r²SCAN + a Boltzmann size-effect model gives rocksalt SnP (monocrystalline with (001) top facet, current flow along [110], zero surface specularity) (remark: not checked against measurements; its bulk resistivity comes from a calculation that missed its lab check) a square-wire resistivity at 295 K (5 nm wide) of 28.6 μΩ cm, a square-wire resistivity at 295 K (10 nm wide) of 18.6 μΩ cm and a square-wire resistivity at 295 K (20 nm wide) of 13.6 μΩ cm.

r²SCAN + a Boltzmann size-effect model gives SrCu2Si2 [I4/mmm] ((111) top surface, current along [1-10], single crystal with fully diffuse surfaces) (remark: not checked against measurements; its bulk resistivity comes from a calculation that missed its lab check) a square-wire resistivity at 295 K (5 nm wide) of 36.0 μΩ cm, a square-wire resistivity at 295 K (10 nm wide) of 23.8 μΩ cm and a square-wire resistivity at 295 K (20 nm wide) of 17.6 μΩ cm.

r²SCAN + a Boltzmann size-effect model predicts that Zr3Al [#221] ((111)-oriented single crystal, current in the (111) plane at 90° to [10-1], completely diffuse boundary scattering at the surfaces) (remark: not checked against measurements; its bulk resistivity comes from a calculation that missed its lab check) has a square-wire resistivity at 295 K (5 nm wide) of 63.9 μΩ cm, a square-wire resistivity at 295 K (10 nm wide) of 49.0 μΩ cm and a square-wire resistivity at 295 K (20 nm wide) of 42.1 μΩ cm.

r²SCAN + a Boltzmann size-effect model gives Nb2B3 [#63] ((001)-oriented single crystal, current in the (001) plane at 90° to [100], completely diffuse boundary scattering at the surfaces) (remark: not checked against measurements; its bulk resistivity comes from a calculation that missed its lab check) a square-wire resistivity at 295 K (5 nm wide) of 46.7 μΩ cm, a square-wire resistivity at 295 K (10 nm wide) of 31.4 μΩ cm and a square-wire resistivity at 295 K (20 nm wide) of 23.7 μΩ cm.

r²SCAN + a Boltzmann size-effect model gives orthorhombic WB (monocrystalline with (011) top facet, current flow along [100], zero surface specularity) (remark: not checked against measurements; its bulk resistivity comes from a calculation that missed its lab check) a square-wire resistivity at 295 K (5 nm wide) of 37.6 μΩ cm, a square-wire resistivity at 295 K (10 nm wide) of 26.9 μΩ cm and a square-wire resistivity at 295 K (20 nm wide) of 21.5 μΩ cm.

r²SCAN + a Boltzmann size-effect model predicts that Li2MgIn [#225] ((001)-oriented single crystal, current in the (001) plane at 90° to [110], completely diffuse boundary scattering at the surfaces) (remark: not checked against measurements; its bulk resistivity comes from a calculation that missed its lab check) has a square-wire resistivity at 295 K (5 nm wide) of 33.2 μΩ cm, a square-wire resistivity at 295 K (10 nm wide) of 20.8 μΩ cm and a square-wire resistivity at 295 K (20 nm wide) of 14.5 μΩ cm.

r²SCAN + a Boltzmann size-effect model predicts that SrCu2Ga [#166] (monocrystalline with (10-10) top facet, current flow along [-12-10], zero surface specularity) (remark: not checked against measurements; its bulk resistivity comes from a calculation that missed its lab check) has a square-wire resistivity at 295 K (5 nm wide) of 24.7 μΩ cm, a square-wire resistivity at 295 K (10 nm wide) of 17.0 μΩ cm and a square-wire resistivity at 295 K (20 nm wide) of 13.2 μΩ cm.

RPBE + a Boltzmann size-effect model gives CaRh2Ge2 [#139] (monocrystalline, zero surface specularity, mean over crystallographic orientations) (remark: not checked against measurements; its bulk resistivity comes from a calculation that missed its lab check) a square-wire resistivity at 295 K (5 nm wide) of 54.0 μΩ cm, a square-wire resistivity at 295 K (10 nm wide) of 34.8 μΩ cm, a square-wire resistivity at 295 K (20 nm wide) of 24.9 μΩ cm and a square-wire resistivity at 295 K (50 nm wide) of 19.2 μΩ cm.

RPBE + a Boltzmann size-effect model gives CaZn5 [#191] (monocrystalline, zero surface specularity, mean over crystallographic orientations) (remark: not checked against measurements; its bulk resistivity comes from a calculation that missed its lab check) a square-wire resistivity at 295 K (5 nm wide) of 41.2 μΩ cm, a square-wire resistivity at 295 K (10 nm wide) of 28.3 μΩ cm, a square-wire resistivity at 295 K (20 nm wide) of 21.8 μΩ cm and a square-wire resistivity at 295 K (50 nm wide) of 18.2 μΩ cm.

r²SCAN + a Boltzmann size-effect model predicts that YCu2Si2 [#139] ((100)-oriented single crystal, current in the (100) plane at 90° to [010], completely diffuse boundary scattering at the surfaces) (remark: not checked against measurements; its bulk resistivity comes from a calculation that missed its lab check) has a square-wire resistivity at 295 K (5 nm wide) of 36.3 μΩ cm, a square-wire resistivity at 295 K (10 nm wide) of 23.1 μΩ cm and a square-wire resistivity at 295 K (20 nm wide) of 16.2 μΩ cm.

r²SCAN + a Boltzmann size-effect model gives Ni2B [#140] (monocrystalline with (101) top facet, current flow along [11-1], zero surface specularity) (remark: not checked against measurements; its bulk resistivity comes from a calculation that missed its lab check) a square-wire resistivity at 295 K (5 nm wide) of 28.4 μΩ cm, a square-wire resistivity at 295 K (10 nm wide) of 18.3 μΩ cm and a square-wire resistivity at 295 K (20 nm wide) of 13.2 μΩ cm.

PBEsol + a Boltzmann size-effect model gives NiAs-type IrSn (monocrystalline, zero surface specularity, mean over crystallographic orientations) (remark: not checked against measurements; its bulk resistivity comes from a calculation that missed its lab check) a square-wire resistivity at 295 K (5 nm wide) of 33.3 μΩ cm, a square-wire resistivity at 295 K (10 nm wide) of 21.8 μΩ cm, a square-wire resistivity at 295 K (20 nm wide) of 15.9 μΩ cm and a square-wire resistivity at 295 K (50 nm wide) of 12.4 μΩ cm.

r²SCAN + a Boltzmann size-effect model gives orthorhombic ScRuSi (monocrystalline with (001) top facet, current flow along [010], zero surface specularity) (remark: not checked against measurements; its bulk resistivity comes from a calculation that missed its lab check) a square-wire resistivity at 295 K (5 nm wide) of 57.9 μΩ cm, a square-wire resistivity at 295 K (10 nm wide) of 51.1 μΩ cm and a square-wire resistivity at 295 K (20 nm wide) of 47.9 μΩ cm.